Simulation summary

1. Ga3Pd5Pt2 (space group C2/m): DFT-r2SCAN avg. Bader charge (Pd) -0.23 e, avg. Bader charge (Pt) -0.60 e, avg. Bader charge (Ga) 0.78 e
2. Fe7Ni (space group Im-3m): DFT-r2SCAN interband part of Im ε(ω) at a photon energy of 0.5 eV 53, interband part of Im ε(ω) at a photon energy of 0.75 eV 36, interband part of Im ε(ω) at a photon energy of 1 eV 25, interband part of Im ε(ω) at a photon energy of 1.25 eV 28, interband part of Im ε(ω) at a photon energy of 1.5 eV 21, interband part of Im ε(ω) at a photon energy of 2 eV 19
3. Ag2CdSe2SiTe2 (space group C2): r²SCAN+rVV10 single-crystal elastic constant C11 55.3 GPa, single-crystal elastic constant C12 37.3 GPa, single-crystal elastic constant C13 34.7 GPa, single-crystal elastic constant C22 58.4 GPa, single-crystal elastic constant C23 43.5 GPa, single-crystal elastic constant C33 68.4 GPa
4. Sr2Au4In2Al (space group I4/mmm): DFT-r2SCAN intraband plasma frequency 5.92 eV, Fermi velocity v_F (rms) 9.47 ×10⁵ m/s, ρλ 13.8 ×10⁻¹⁶ Ω m², lowest Drude plasma frequency 5.61 eV, max. plasma freq. 6.49 eV, product of resistivity and electron mean free path along the most favourable axis 11.8 ×10⁻¹⁶ Ω m²
5. BaO5Tb2Zn (space group Pnma): DFT-r2SCAN average Bader volume of Ba 22.9 Å^3, average Bader volume of Tb 13.4 Å^3, average Bader volume of Zn 9.4 Å^3, average Bader volume of O 13.3 Å^3
6. NiPtTaZn (space group F-43m): DFT-r2SCAN Ta-5d N(E_F) per eV per Ta atom 1.20, Ni-3d N(E_F) per eV per Ni atom 0.99, Pt-5d N(E_F) per eV per Pt atom 0.36, Zn-3d N(E_F) per eV per Zn atom 0.010
7. AlHf2Rh5 (space group Pbam): DFT-r2SCAN avg. Bader charge (Hf) 1.76 e, avg. Bader charge (Rh) -1.08 e, avg. Bader charge (Al) 1.86 e
8. Hf2O9Sr3V (space group C2/m): r²SCAN+U pressure derivative of the band gap -8.6 meV/GPa, theoretical volumetric deformation potential of the energy gap 1.47 eV, theoretical a_V (lowest direct gap) 1.46 eV, log-log slope of magnetic moment versus volume 0.50, incompressibility K 172 GPa
9. AlBa2GaPd6 (space group R-3m): DFT-r2SCAN reflectance at 450 nm 53 %, reflectance at 550 nm 52 %, reflectance at 633 nm 51 %, reflectance at 650 nm 53 %
10. CrMnSi2Y (space group I-4m2): DFT-r2SCAN Si 3p orbital occupancy per atom 3.2, centre of gravity of the occupied Si 3p states with respect to the Fermi energy -3.51 eV
11. C4H14CoN2O6P2 (space group C2/c): r²SCAN+rVV10 formation energy -0.8 eV per atom
12. Y5Rh4Sn (space group P4/mmm): DFT-r2SCAN bare Drude plasma energy 3.88 eV, lowest unscreened intraband plasma energy over electric-field directions 3.27 eV, energy of the lowest plasmon mode 11.60 eV, localised surface plasmon Q factor (−ε_1/ε_2) for 633 nm light 0.28, α_s (opaque sample) 41 %, luminous transmittance T_lum for a 10 nm thin film 37 %